{"formula": "PtTiSe3Te", "case": "two-dimensional structure", "xc": "DFT (PBEsol)", "lattice parameter along the a axis [Å]": 3.615, "length of lattice vector b [Å]": 6.027, "thickness between the outermost atoms [Å]": 3.390}
{"formula": "Al3PAs2", "sg": "P3m1", "xc": "DFT (PBEsol)", "lattice parameter along the a axis [Å]": 3.967, "c-axis length [Å]": 9.716, "volumetric mass density [g/cm3]": 3.283, "average nearest-neighbor distance [Å]": 2.412, "average bond length from Al to its 4 closest atoms [Å]": 2.429}